Calculated properties

## MnTiSe4 (P2/m)
r2SCAN+rVV10 results
remark: the magnetic order is undecided
total magnetic moment per atom: 0.5 μB/atom